First-principles data

monoclinic MgGeP2O8 [C2/m], +2% uniaxial strain along [001]; r2SCAN+D3(BJ) (remark: without LO-TO splitting); ω_max(Γ): 1252 cm-1
cubic KNaBaSn [F-43m]; PET-OMat-S (machine-learned potential); cell volume per atom: 37 Å^3/atom